According to r2SCAN meta-GGA, interstitial Cu at the Σ13 (510)[001] symmetric tilt grain boundary in rock-salt TiN (ground-state interstitial site, Γ = 1/0.91 atoms/nm²) (remark: not checked against measurements) has a segregation energy from an interstitial site in bulk TiN (negative if bound) of -7.33 eV.